Simulation summary

reaction Ni(iPr-amd)2(g) + 2 SiH4(g) → NiSi2(s) + 2 CH3CH(CH3)NCHCH3(g) + 2 CH3CN(g) + C2H2(g) + 6 H2(g), iPr-amd: N,N'-diisopropylacetamidinate | RPBE//rev-vdW-DF2 (remark: this method missed its lab check, putting depositions too far uphill) | electronic reaction energy: 2.49 eV | reaction free energy with each gas at 1 bar (200 °C): -4.01 eV | reaction free energy with each gas at 1 bar (300 °C): -5.17 eV | reaction free energy with each gas at 1 bar (400 °C): -6.33 eV
ordered Hf0.5Zr0.5O2 in Pc, No. 7, Hf-site Ti adjacent to Hf-site Ga, polar orthorhombic phase, Hf and Zr in alternate (001) planes, charge 0, spin 1/2, about C1 symmetry, nucleus: Zr with 7 O at 2.03 to 2.29 Å, 3.53 Å from the atom with the most spin | PBEsol on HSE06 geometries (remark: hardly checked against measurements for such a metal; a lower, rearranged state exists; the isotropic part is numerically unsure by about 3 MHz; the isotropic part lacks core polarization) | isotropic ⁹¹Zr hyperfine coupling a: 4.67 MHz
N/Rh(100) with 7.0 N atoms nm⁻² adsorbed on the originally clean surface, reaction NH3(g) → N(surface) + 3/2 H2(g), lateral cell area of 1.15 nm² | r²SCAN+rVV10 (remark: this method missed its lab check; its electronic state is in doubt; r2SCAN+rVV10's magnetism here may be an artefact) | mean reaction energy (from zero up to this coverage): 0.33 eV
SiO2 on polar GaN surfaces, Ga atom (bonded to 3 N at 2.01 to 2.04 Å and 1 Si at 2.48 Å; 1.8 Å from the defect's centre; 0.5 Å into the GaN from the interface at the Ga face (0001) of GaN) at an O vacancy (charge 0; 0.7 Å into the amorphous SiO2 from the interface at the Ga face (0001) of GaN) in a stack | PBEsol ΔSCF on HSE06 geometries (remark: atoms' shifts narrowly missed their lab check; one small model of the interface) | core-level Ga 2p binding-energy shift (relative to the same atom without the defect): -0.80 eV | initial-state part of the Ga 2p shift (relative to the same atom without the defect): -0.50 eV | final-state (screening) part of the Ga 2p shift (relative to the same atom without the defect): -0.30 eV
amorphous phase of In-Ga-Zn-O with 3:1:2 cation stoichiometry, O atom (neighbours Ga at 1.85 Å (which has 4 O), Zn at 1.95 Å (5 O), Zn at 2.08 Å (5 O), Zn at 2.43 Å (4 O); 2.82 Å from the defect) at an O vacancy holding two H (charge 0; as two H on metals; the missing O was bonded to 2 In, 1 Ga and 1 Zn; nearest metals In at 2.0 Å, In at 2.2 Å, Ga at 2.3 Å, Zn at 2.8 Å and Ga at 3.3 Å) | DFT-r2SCAN (remark: such values missed their lab check; a learned potential made the glass; includes a lasting rearrangement of the glass; the sign means little, as η is near 1) | quadrupole coupling C_Q of ¹⁷O: -3.36 MHz | field-gradient asymmetry η: 0.94
pristine (0001) facet of Ti, ordered monolayer of the phosphonic acid C8H19O3P (R-PO(OH)2 → RPO3H* + ½ H2, R = octyl), coverage 3.37 molecules nm⁻², 1 per surface cell | BEEF-vdW on rev-vdW-DF2 geometries (remark: not checked against measurements; r2SCAN+rVV10's magnetism here may be an artefact) | work function of the uncoated surface: 4.53 eV
amorphous In-Ga-Zn oxide (In:Ga:Zn = 2:1:3), O atom (bonded to 1 In, 1 Ga and 1 Zn; 3.95 Å from the defect) at an O vacancy holding one H (charge -1; as H on metal; the missing O was bonded to 2 In and 2 Zn; nearest metals In at 2.2 Å, In at 2.3 Å, Zn at 2.4 Å, Ga at 2.9 Å and Zn at 3.0 Å) | DFT-r2SCAN (remark: such values missed their lab check; a learned potential made the glass; it may ionize in a larger cell; metals trap two of the electrons, and in HSE06 such forms are almost never as stable as charge +1) | quadrupole coupling C_Q of ¹⁷O: 4.73 MHz | field-gradient asymmetry η: 0.60
F-43m InSb containing 2.3×10²⁰ cm⁻³ of Si_Sb defects (1.56% of Sb sites), periodic dopant array, charge state q = 0, cell fixed to the undoped r2SCAN+rVV10 lattice, no SOC | DFT-r2SCAN (remark: the same calculation in HSE06 missed its lab check) | theoretical change in the band gap (undoped host with as many holes in jellium): 0.002 eV | rise of the absorption edge (undoped host with as many holes in jellium): 0.259 eV | optical effective mass (undoped host with as many holes in jellium): 0.365 m_e | unscreened plasma energy (undoped host with as many holes in jellium): 0.922 eV